Formula; Symmetry; Functional; Surface energy γ [J m⁻²]; WF [eV]
Cu4AgNa3O8; C2/m, monoclinic; r²SCAN+U, for its lowest face; 0.36; 5.38
Zr4Mg3N7; I4/mmm, tetragonal; r²SCAN+rVV10, for its lowest face; 1.28; 2.62